CuSi2N3 (Cmc2_1) by DD-r2SCANH with spin-orbit coupling => Eg^dir − Eg (DD-r2SCANH) 0.29 eV
β-SO3 by DD-r2SCANH => Eg^dir − Eg (DD-r2SCANH) 0.07 eV